- Cu on Si's site near the interface of pseudomorphic Si0.75Ge0.25 on Si(001), site with 4 bonded Si neighbours, 2.0 Å into Si from interface 1: HSE06 (remark: one site in one model) Fermi level position above the Si0.75Ge0.25 VBM where the stable charge state changes between 0 and -1 0.23 eV, energy from the 0/-1 defect transition level up to the Si0.75Ge0.25 CBM 0.68 eV, ε(0/-1) − E_VBM, Si 0.49 eV, EC − Et (0/-1, Si) 0.63 eV, Fermi level position above the Si0.75Ge0.25 VBM where the stable charge state changes between -1 and -2 0.69 eV, energy from the -1/-2 defect transition level up to the Si0.75Ge0.25 CBM 0.22 eV
- interstitial O near the interface of SiO2 on Si0.75Ge0.25(001) strained to Si, 0.8 Å into the Si0.75Ge0.25 from interface 2, bonded to 2 Si at charge 0, bonded to 2 Si at charge -2: r²SCAN (remark: one site in one model; one charge is only metastable; its rebonding leaves an atom further out short of a bond; the same calculation in HSE06 missed its lab check) Fermi level position above the Si0.75Ge0.25 VBM where the stable charge state changes between 0 and -1 4.13 eV, Fermi level position above the Si0.75Ge0.25 VBM where the stable charge state changes between 0 and -2 2.10 eV
- a Si vacancy near the interface of HfO2/SiO2 on Si0.75Ge0.25(001) strained to Si, 3.1 Å into the Si0.75Ge0.25 from interface 1, the upper (001) face of Si0.75Ge0.25 against SiO2: TASK (remark: one site in one model; one charge is only metastable; the same calculation in HSE06 missed its lab check) Fermi level position above the Si0.75Ge0.25 VBM where the stable charge state changes between +1 and 0 -0.28 eV